Calculated properties

DFT-r2SCAN predicts that monoclinic La8RhIrPt2 (P2/m, #10) has an electric field gradient (EFG) Vzz at rhodium nuclei of 11.0 ×10²¹ V/m² and a ηQ(Rh) of 0.78.
DFT-r2SCAN gives tetragonal HfTi2AgN (P4/mmm, #123) an electric field gradient (EFG) Vzz at hafnium nuclei of -25.2 ×10²¹ V/m², a ηQ(Hf) of 0.00, a Hf quadrupolar coupling constant CQ (absolute value) of 2050 MHz, a highest nuclear quadrupole resonance frequency of hafnium of 439 MHz, an electric field gradient (EFG) Vzz at titanium nuclei of -7.69 ×10²¹ V/m² and a ηQ(Ti) of 0.06.
DFT-r2SCAN gives trigonal LaZrSbO6 (P-31c, #163) an electric field gradient (EFG) Vzz at lanthanum nuclei of -3.11 ×10²¹ V/m², a ηQ(La) of 0.00, a La quadrupolar coupling constant CQ (absolute value) of 15.5 MHz, a highest nuclear quadrupole resonance frequency of lanthanum of 3.32 MHz, an electric field gradient (EFG) Vzz at zirconium nuclei of 6.89 ×10²¹ V/m² and a ηQ(Zr) of 0.00.
DFT-r2SCAN gives rhombohedral Mg3Pd4Ag (R-3m, #166) an electric field gradient (EFG) Vzz at silver nuclei of -0.66 ×10²¹ V/m² and a ηQ(Ag) of 0.00.
r2SCAN+rVV10 predicts that monoclinic Cs3Y2NpS6 (C2/m, #12) has an electric field gradient (EFG) Vzz at yttrium nuclei of 2.38 ×10²¹ V/m² and a ηQ(Y) of 0.01.
r2SCAN+U predicts that orthorhombic ZnMn2O4 (Fddd, #70) has an electric field gradient (EFG) Vzz at zinc nuclei of -1.15 ×10²¹ V/m², a ηQ(Zn) of 0.32, a Zn quadrupolar coupling constant CQ (absolute value) of 3.40 MHz, a highest nuclear quadrupole resonance frequency of zinc of 1.00 MHz, an electric field gradient (EFG) Vzz at manganese nuclei of 1.72 ×10²¹ V/m² and a ηQ(Mn) of 0.34.
r2SCAN+rVV10 gives rhombohedral GaSbTe2 (R-3m, #166) an electric field gradient (EFG) Vzz at gallium nuclei of 0.19 ×10²¹ V/m², a ηQ(Ga) of 0.00, a Ga quadrupolar coupling constant CQ (absolute value) of 0.786 MHz, a highest nuclear quadrupole resonance frequency of gallium of 0.393 MHz, an electric field gradient (EFG) Vzz at antimony nuclei of 0.86 ×10²¹ V/m² and a ηQ(Sb) of 0.00.
r2SCAN+U+rVV10 gives CoPd2O6 (P-31m) an electric field gradient (EFG) Vzz at cobalt nuclei of 12.2 ×10²¹ V/m², a ηQ(Co) of 0.01, a Co quadrupolar coupling constant CQ (absolute value) of 124 MHz, a highest nuclear quadrupole resonance frequency of cobalt of 26.6 MHz, an electric field gradient (EFG) Vzz at oxygen nuclei of -4.92 ×10²¹ V/m² and a ηQ(O) of 0.08.
DFT-r2SCAN predicts that orthorhombic BaSrPb (Pnma, #62) has an electric field gradient (EFG) Vzz at barium nuclei of 5.16 ×10²¹ V/m², a ηQ(Ba) of 0.44, a Ba quadrupolar coupling constant CQ (absolute value) of 29.4 MHz, a highest nuclear quadrupole resonance frequency of barium of 15.2 MHz, an electric field gradient (EFG) Vzz at strontium nuclei of 1.67 ×10²¹ V/m² and a ηQ(Sr) of 0.08.
r2SCAN+rVV10 gives triclinic C18H24K2O8S2 (P-1, #2) an electric field gradient (EFG) Vzz at potassium nuclei of -1.19 ×10²¹ V/m², a ηQ(K) of 0.31, a K quadrupolar coupling constant CQ (absolute value) of 1.73 MHz, a highest nuclear quadrupole resonance frequency of potassium of 0.879 MHz, an electric field gradient (EFG) Vzz at sulfur nuclei of -0.59 ×10²¹ V/m² and a ηQ(S) of 0.94.
DFT-r2SCAN gives orthorhombic LaYPdAu (Amm2, #38) an electric field gradient (EFG) Vzz at palladium nuclei of -11.1 ×10²¹ V/m², a ηQ(Pd) of 0.84, a Pd quadrupolar coupling constant CQ (absolute value) of 177 MHz and a highest nuclear quadrupole resonance frequency of palladium of 48.2 MHz.
r2SCAN+rVV10 gives RbInSnCl6 (P312) an electric field gradient (EFG) Vzz at rubidium nuclei of -0.72 ×10²¹ V/m², a ηQ(Rb) of 0.00, a Rb quadrupolar coupling constant CQ (absolute value) of 2.33 MHz, a highest nuclear quadrupole resonance frequency of rubidium of 1.16 MHz, an electric field gradient (EFG) Vzz at indium nuclei of -0.145 ×10²¹ V/m² and a ηQ(In) of 0.00.
DFT-r2SCAN predicts that monoclinic Eu2(CN2)Cl2 (C2/m, #12) has an electric field gradient (EFG) Vzz at europium nuclei of 4.84 ×10²¹ V/m², a ηQ(Eu) of 0.41, a Eu quadrupolar coupling constant CQ (absolute value) of 106 MHz, a highest nuclear quadrupole resonance frequency of europium of 30.8 MHz, an electric field gradient (EFG) Vzz at carbon nuclei of -4.12 ×10²¹ V/m² and a ηQ(C) of 0.04.
DFT-r2SCAN gives hexagonal LaRh6Si4 (P-6m2, #187) an electric field gradient (EFG) Vzz at lanthanum nuclei of -5.57 ×10²¹ V/m², a ηQ(La) of 0.00, a La quadrupolar coupling constant CQ (absolute value) of 27.7 MHz and a highest nuclear quadrupole resonance frequency of lanthanum of 5.94 MHz.
r2SCAN+U gives monoclinic Cu3MnO6 (P21/c, #14) an electric field gradient (EFG) Vzz at manganese nuclei of 4.99 ×10²¹ V/m², a ηQ(Mn) of 0.95, a Mn quadrupolar coupling constant CQ (absolute value) of 39.8 MHz and a highest nuclear quadrupole resonance frequency of manganese of 10.6 MHz.
r2SCAN+rVV10 predicts that RbInP2S7 (C2) has an electric field gradient (EFG) Vzz at rubidium nuclei of 3.29 ×10²¹ V/m², a ηQ(Rb) of 0.58, a Rb quadrupolar coupling constant CQ (absolute value) of 10.6 MHz, a highest nuclear quadrupole resonance frequency of rubidium of 5.59 MHz, an electric field gradient (EFG) Vzz at indium nuclei of -2.51 ×10²¹ V/m² and a ηQ(In) of 0.43.
DFT-r2SCAN gives tetragonal HfZnGa6 (P4/mmm, #123) an electric field gradient (EFG) Vzz at hafnium nuclei of 2.17 ×10²¹ V/m², a ηQ(Hf) of 0.00, a Hf quadrupolar coupling constant CQ (absolute value) of 177 MHz, a highest nuclear quadrupole resonance frequency of hafnium of 37.9 MHz, an electric field gradient (EFG) Vzz at zinc nuclei of -2.71 ×10²¹ V/m² and a ηQ(Zn) of 0.00.
DFT-r2SCAN gives tetragonal W2AlB2 (P4/mbm, #127) an electric field gradient (EFG) Vzz at tungsten nuclei of -7.44 ×10²¹ V/m², a ηQ(W) of 0.47, an electric field gradient (EFG) Vzz at aluminum nuclei of -1.22 ×10²¹ V/m², a ηQ(Al) of 0.00, an Al quadrupolar coupling constant CQ (absolute value) of 4.32 MHz and a highest nuclear quadrupole resonance frequency of aluminum of 1.30 MHz.
DFT-r2SCAN gives monoclinic La2Sc3Sn4 (P21/c, #14) an electric field gradient (EFG) Vzz at lanthanum nuclei of 3.17 ×10²¹ V/m², a ηQ(La) of 0.55, a La quadrupolar coupling constant CQ (absolute value) of 15.8 MHz and a highest nuclear quadrupole resonance frequency of lanthanum of 3.28 MHz.
r2SCAN+rVV10 predicts that orthorhombic Rb2NiWS4 (Fddd, #70) has an electric field gradient (EFG) Vzz at rubidium nuclei of -2.57 ×10²¹ V/m², a ηQ(Rb) of 0.52, a Rb quadrupolar coupling constant CQ (absolute value) of 8.29 MHz, a highest nuclear quadrupole resonance frequency of rubidium of 4.33 MHz, an electric field gradient (EFG) Vzz at nickel nuclei of -2.86 ×10²¹ V/m² and a ηQ(Ni) of 0.05.
DFT-r2SCAN gives tetragonal CaYAg2 (P4/mmm, #123) an electric field gradient (EFG) Vzz at calcium nuclei of -1.03 ×10²¹ V/m², a ηQ(Ca) of 0.00, a Ca quadrupolar coupling constant CQ (absolute value) of 1.01 MHz, a highest nuclear quadrupole resonance frequency of calcium of 0.217 MHz, an electric field gradient (EFG) Vzz at yttrium nuclei of 0.64 ×10²¹ V/m² and a ηQ(Y) of 0.00.
DFT-r2SCAN predicts that tetragonal Zr5Ni2Pt (I4/mcm, #140) has an electric field gradient (EFG) Vzz at nickel nuclei of 5.35 ×10²¹ V/m², a ηQ(Ni) of 0.39, a Ni quadrupolar coupling constant CQ (absolute value) of 20.9 MHz and a highest nuclear quadrupole resonance frequency of nickel of 10.7 MHz.
r2SCAN+rVV10 gives Cs3NaU2Te6 (C2/m) an electric field gradient (EFG) Vzz at sodium nuclei of 0.18 ×10²¹ V/m², a ηQ(Na) of 0.69, a Na quadrupolar coupling constant CQ (absolute value) of 0.453 MHz and a highest nuclear quadrupole resonance frequency of sodium of 0.244 MHz.
DFT-r2SCAN gives Ba2Au3ZnGa4 (P-4m2) an electric field gradient (EFG) Vzz at barium nuclei of 3.24 ×10²¹ V/m², a ηQ(Ba) of 0.12, a Ba quadrupolar coupling constant CQ (absolute value) of 18.5 MHz, a highest nuclear quadrupole resonance frequency of barium of 9.28 MHz, an electric field gradient (EFG) Vzz at zinc nuclei of -1.05 ×10²¹ V/m² and a ηQ(Zn) of 0.00.
DFT-r2SCAN gives orthorhombic Ca2CuAg (Amm2, #38) an electric field gradient (EFG) Vzz at copper nuclei of -2.65 ×10²¹ V/m², a ηQ(Cu) of 0.87, a Cu quadrupolar coupling constant CQ (absolute value) of 14.1 MHz, a highest nuclear quadrupole resonance frequency of copper of 7.89 MHz, an electric field gradient (EFG) Vzz at silver nuclei of 5.64 ×10²¹ V/m² and a ηQ(Ag) of 0.93.
DFT-r2SCAN gives monoclinic AcAl(PO4)2 (C2/m, #12) an electric field gradient (EFG) Vzz at aluminum nuclei of -1.93 ×10²¹ V/m², a ηQ(Al) of 0.04, an Al quadrupolar coupling constant CQ (absolute value) of 6.83 MHz, a highest nuclear quadrupole resonance frequency of aluminum of 2.05 MHz, an electric field gradient (EFG) Vzz at actinium nuclei of -42.6 ×10²¹ V/m² and a ηQ(Ac) of 0.04.
r2SCAN+rVV10 gives trigonal Bi4In2S9 (P-3c1, #165) an electric field gradient (EFG) Vzz at indium nuclei of 0.95 ×10²¹ V/m², a ηQ(In) of 0.00, an In quadrupolar coupling constant CQ (absolute value) of 17.8 MHz and a highest nuclear quadrupole resonance frequency of indium of 2.97 MHz.
r2SCAN+rVV10 predicts that orthorhombic CsYCoSe3 (Cmcm, #63) has an electric field gradient (EFG) Vzz at cesium nuclei of 5.73 ×10²¹ V/m², a ηQ(Cs) of 0.67, a Cs quadrupolar coupling constant CQ (absolute value) of 0.475 MHz, a highest nuclear quadrupole resonance frequency of cesium of 0.097 MHz, an electric field gradient (EFG) Vzz at yttrium nuclei of 3.10 ×10²¹ V/m² and a ηQ(Y) of 0.18.
DFT-r2SCAN predicts that rhombohedral MgRh2RuO6 (R3, #146) has an electric field gradient (EFG) Vzz at magnesium nuclei of 0.61 ×10²¹ V/m², a ηQ(Mg) of 0.19, a Mg quadrupolar coupling constant CQ (absolute value) of 2.92 MHz, a highest nuclear quadrupole resonance frequency of magnesium of 0.870 MHz, an electric field gradient (EFG) Vzz at ruthenium nuclei of 17.8 ×10²¹ V/m² and a ηQ(Ru) of 0.17.
DFT-r2SCAN gives orthorhombic Mo12NiAl3 (Pmmm, #47) an electric field gradient (EFG) Vzz at nickel nuclei of -1.24 ×10²¹ V/m², a ηQ(Ni) of 0.68, a Ni quadrupolar coupling constant CQ (absolute value) of 4.86 MHz and a highest nuclear quadrupole resonance frequency of nickel of 2.61 MHz.
r2SCAN+U gives trigonal GdFeTeO6 (P-31c, #163) an electric field gradient (EFG) Vzz at tellurium nuclei of 1.72 ×10²¹ V/m², a ηQ(Te) of 0.02, an electric field gradient (EFG) Vzz at oxygen nuclei of 9.65 ×10²¹ V/m², a ηQ(O) of 0.56, an O quadrupolar coupling constant CQ (absolute value) of 5.98 MHz and a highest nuclear quadrupole resonance frequency of oxygen of 1.70 MHz.
DFT-r2SCAN gives tetragonal MgMn2RuC (P4/mmm, #123) an electric field gradient (EFG) Vzz at magnesium nuclei of 0.65 ×10²¹ V/m², a ηQ(Mg) of 0.00, a Mg quadrupolar coupling constant CQ (absolute value) of 3.11 MHz, a highest nuclear quadrupole resonance frequency of magnesium of 0.933 MHz, an electric field gradient (EFG) Vzz at manganese nuclei of -8.83 ×10²¹ V/m² and a ηQ(Mn) of 0.70.